Simulation summary

- Zn3SSe2 (space group I-4m2): PET-OMat-S (machine-learned potential) atomic volume 22.4 Å³ per atom
- Ag₂V₃S₆Te (space group P6̄2m), -1.2% [11̄00] uniaxial strain: r2SCAN average lateral strain 0.236 %